At the HISS level, near-interface V_O for SiO₂ on the polar c-plane faces of 4H-SiC (amorphous SiO₂ on 4H-SiC(0001̄) (C face), interface no. 2, 2.5 Å from the interface into the SiO₂, site with 2 Si nearest neighbours) (remark: one site in one model; a metastable level in HSE06; the same calculation in HSE06 missed its lab check) shows a +2/+1 trap level above the valence band edge of 4H-SiC of 1.23 eV and a +1/0 trap level above the valence band edge of 4H-SiC of 0.24 eV.